Simulation summary

GGA-PBE run on CsLiH4SO5 (#8), under biaxial strain of +1.5% in the (001) plane finished: longest center-to-vertex distance in the Li coordination polyhedron = 2.015 angstrom, ε⊥ (normal to the (001) plane) = -1.294 %
GGA-PBE run on NaLiMn2S4 (Pm), -3% biaxial strain in the (001) plane finished: longest center-to-vertex distance in the Li coordination polyhedron = 2.340 angstrom, ε⊥ (normal to the (001) plane) = 2.086 %